Calculated properties

With transition-state theory on r2SCAN+rVV10, we obtain for an isolated Cu adatom on Cu(111) with 0.25 ML of Sb substituted into the surface layer (remark: not checked against measurements; the added element's arrangement is assumed; the prefactor is assumed, and may be tenfold off) a rate per path of exchange with a surface atom (25 °C) of 0.73 s⁻¹, a rate per path of exchange with a surface atom (100 °C) of 230 s⁻¹, a rate per path of exchange with a surface atom (250 °C) of 160000 s⁻¹ and a rate per path of exchange with a surface atom (400 °C) of 6.1e+06 s⁻¹.

With transition-state theory on PBEsol with r2SCAN+rVV10's prefactor, we obtain for the Ru adatom on pseudomorphic 2 ML Ag/W(110) (remark: not checked against measurements; the adatom is partly embedded, or the surface buckles under it; probably depends on the cell's size; the added element's arrangement is assumed; the prefactor is assumed, and may be tenfold off) a rate per path of exchange with a surface atom (25 °C) of 0.011 s⁻¹, a rate per path of exchange with a surface atom (100 °C) of 8.4 s⁻¹, a rate per path of exchange with a surface atom (250 °C) of 17000 s⁻¹ and a rate per path of exchange with a surface atom (400 °C) of 1.2e+06 s⁻¹.